Computed values

Within r²SCAN+rVV10, a free-standing ZrO₂ slab (parent phase: polar orthorhombic Pca21, orientation: (110), cation layers: 8) (polar axis along c, 3 O per surface replaced by 2 F each, per 37 Å² cell) (remark: not checked against measurements; it may have no barrier to the lower form; only metastable) is found to have a bond length averaged over cation layer 1 counting inward from the surface with the higher vacuum level E_vac of 2.067 Å, a bond length averaged over cation layer 2 counting inward from the surface with the higher vacuum level E_vac of 2.137 Å, a bond length averaged over cation layer 3 counting inward from the surface with the higher vacuum level E_vac of 2.161 Å, a bond length averaged over cation layer 4 counting inward from the surface with the higher vacuum level E_vac of 2.131 Å, a bond length averaged over cation layer 5 counting inward from the surface with the higher vacuum level E_vac of 2.136 Å and a bond length averaged over cation layer 6 counting inward from the surface with the higher vacuum level E_vac of 2.149 Å. an unsupported (100) nanosheet comprising 6 cationic layers of m-Hf₀.₅Zr₀.₅O₂ (P21/c) (clean (1×2) slab, Hf planes alternating with Zr planes) was studied in r²SCAN+rVV10 (remark: not checked against measurements), where its average bond length in cation layer 1 from the surface (averaged over both surfaces) equals 2.078 Å, its average bond length in cation layer 2 from the surface (averaged over both surfaces) equals 2.130 Å and its average bond length in cation layer 3 from the surface (averaged over both surfaces) equals 2.135 Å. Within r²SCAN+rVV10, an unsupported (110) nanosheet comprising 3 cationic layers of m-HfO₂ (P21/c) (clean slab) (remark: not checked against measurements; it may have no barrier to the lower form; only metastable) is found to have a bond length averaged over cation layer 1 counting inward from the surface with the higher vacuum level E_vac of 2.063 Å, a bond length averaged over cation layer 2 counting inward from the surface with the higher vacuum level E_vac of 2.130 Å and a bond length averaged over cation layer 3 counting inward from the surface with the higher vacuum level E_vac of 2.034 Å.